Simulation summary

Within ωB97M-V//ωB97X-D3(BJ), gaseous Mo(PhEt)(CO)2⁺ (doublet, cation of: dicarbonyl(ethylbenzene)molybdenum) is found to have an electronic energy of the quartet relative to the doublet of 0.32 eV.
Within rev-vdW-DF2 on r2SCAN+rVV10 geometries, the reaction Si-F + H2 → Si-H + HF of one molecule with one Si-F bond in amorphous Si$_{36}$F$_{8}$O$_{68}$ representing fluorosilicate glass (SiOF) with 7 at.% F (one 1.58 Å bond taken as typical, bond lengths at the attacked Si: 1.58 Å to F and 1.61, 1.61, 1.61 Å to O, outgoing F attached to 1 Si) (remark: not checked against measurements; the glass is a bond-switching model) is found to have an energy of the molecule beside the bond before it reacts (relative to the free gas and the empty glass) of -0.12 eV.
A substitutional Nb impurity at the Si site in β-silicon nitride (P6$_{3}$/m) (net spin moment: 1 μB for charge 0, 2 μB for charge -1) was studied in DD-r2SCAN (remark: such values missed their lab check), where its emission width at 0 K (electron capture at charge 0) equals 0.53 eV and its emission width at 0 K (hole capture at charge -1) equals 0.53 eV.
Within LDA, the polar Pca2₁ phase of ZrO$_{2}$ with 3.12 cat.% La and 3.12 cat.% Ta (stress-free boundary conditions, one quasirandom Zr$_{30}$LaTaO$_{64}$ simulation cell, whole-cell polarization switching that swaps polar and spacer layers) (remark: not checked against measurements) is found to have an energy of the reversed state relative to the start, with the dopants left in place of -0.3 meV per formula unit and a spontaneous polarization (half the charge switched along c) of 55.4 μC/cm².
CHF$_{2}$CF$_{2}$⁺ formation from gas-phase C$_{2}$HF$_{5}$ (e⁻ + C$_{2}$HF$_{5}$ → CHF$_{2}$CF$_{2}$⁺ + F + 2e⁻) (parent molecule: pentafluoroethane) was studied in PBE0-D3(BJ)//ωB97X-D3(BJ), where its thermochemical threshold energy at 0 K equals 14.16 eV.
A substitutional Si impurity at the As site in zinc-blende indium(III) arsenide (F$\bar{4}$3m) (q = -1) was studied in PBEsol (remark: the host's gap nearly or wholly closes in this functional), where its on-site force constant of Si (in any direction) equals 10.2 eV/Å².
Within DD-r2SCAN, a substitutional Zr impurity at the Al site in w-aluminum nitride (net spin moment: 0 μB for charge +1, 1 μB for charge 0) (remark: the carrier changes its orbital on the way; such barriers missed their lab check, and real ones can be far lower) is found to have a Marcus capture barrier (electron capture at charge +1) of 0.15 eV.
Within LAK on r2SCAN geometries, a Zn atom (neighbours O at 1.93, 1.98, 1.98 and 1.99 Å; nearest metal Zn at 2.89 Å; 4.16 Å from the defect) at interstitial H (charge 0; as H on metal; nearest metals Zn at 1.7 Å, Zn at 1.8 Å, Zn at 3.1 Å, Zn at 3.3 Å and Ga at 3.3 Å) in amorphous Ga-Zn-O with Ga:Zn = 1:5 (remark: a learned potential made the glass; the structure isn't a minimum in HSE06; the isotropic part lacks core polarization; this form is never the stable one in HSE06) is found to have an isotropic ⁶⁷Zn hyperfine coupling of -16.6 MHz, a principal ⁶⁷Zn hyperfine value (smallest in size) of -13.1 MHz, a principal ⁶⁷Zn hyperfine value (middle in size) of -16.3 MHz and a principal ⁶⁷Zn hyperfine value (largest in size) of -20.3 MHz.
An In atom (with a share of the trapped electrons; neighbours O at 2.08, 2.17, 2.22 and 2.25 Å; nearest metal In at 3.04 Å; 1.56 Å from the defect) at an O vacancy (charge 0; the missing O was bonded to 4 In; nearest metals In at 1.6 Å, In at 1.8 Å, In at 2.4 Å, In at 2.5 Å and In at 3.7 Å) in amorphous In$_{2}$O$_{3}$ was studied in HSE06 on r2SCAN geometries (remark: such values missed their lab check, which had only other elements; a learned potential made the glass), where its quadrupole coupling C_Q of ¹¹⁵In equals -178 MHz and its field-gradient asymmetry η equals 0.20.
An In atom (bonded to 4 O; to 5 O without the defect; 2.62 Å from the defect) at an O vacancy holding two H (charge +2; as one H on metal and a hydroxyl; the missing O was bonded to 2 In and 1 Zn; nearest metals In at 1.9 Å, Zn at 2.3 Å, In at 2.6 Å, Ga at 2.9 Å and Ga at 3.3 Å) in amorphous indium gallium zinc oxide with an atomic ratio of In:Ga:Zn = 3:2:1 was studied in LAK on r2SCAN geometries (remark: such values missed their lab check, which had only other elements; a learned potential made the glass), where its quadrupole coupling C_Q of ¹¹⁵In equals 202 MHz.
An O atom (bonded to 3 In at 2.13 to 2.16 Å) in amorphous InGaZnO$_{4}$ with a low mass density of 5.24 g cm⁻³ (no defects, quench #2) was studied in r2SCAN with semicore states (remark: such values missed their lab check; a learned potential made the glass), where its quadrupole coupling C_Q of ¹⁷O equals 1.96 MHz.
Within r2SCAN+rVV10//rev-vdW-DF2, the Zn(C$_{2}$H$_{5}$)Cl/Ir(111) adsorption system (remark: the same calculation in rev-vdW-DF2 missed its lab check; a bond is so stretched that an adsorbate may be little more than its pieces; some starts fell apart, so it may be short-lived) is found to have an adsorption energy (negative if bound) of -1.94 eV and a formation energy (against Zn(s), CH4(g), HCl(g) and H2(g)) of -0.41 eV.
dissociative ionization of gaseous TiCl(NH$_{3}$) into Ti(NH$_{3}$) + Cl⁺ + 2 e⁻ by electron impact was studied in r2SCAN-D4//ωB97X-D3(BJ) (remark: not checked against measurements; a ground state's spin is unsure), where its thermochemical threshold energy at 0 K equals 18.35 eV.
Within r2SCAN+rVV10, a β-Ga$_{2}$O$_{3}$(001) slab in vacuum (6 cation layers, bulk space group C2/m) (2 NH$_{3}$ adsorbed per side per 37 Å², (2×1) surface unit cell, indices of the 12.2 × 3.0 × 5.8 Å bulk cell) (remark: not checked against measurements; sensitive to the arrangement of H) is found to have a magnitude of the difference between its faces' vacuum levels of 0.43 eV and a change in ionisation energy from the bare film (from the bulk band edge, mean of both faces) of -3.37 eV.
tetragonal Pt$_{3}$Sb (I4/mmm) (relaxed using the r2SCAN functional) was studied in r2SCAN, where its mean Fermi velocity equals 4.74 ×10⁵ m/s.
interstitial F in amorphous In-Zn oxide (In:Zn = 1:3) (at a site where it rests at charge -1 as a fluoride ion, with F bonded to Zn at 1.96 Å, Zn at 2.05 Å, Fermi level at the conduction band minimum, against ½F2) was studied in r2SCAN (remark: a learned potential made the glass; not checked against measurements; one site in one model), where its formation energy (charge -1) equals -2.63 eV.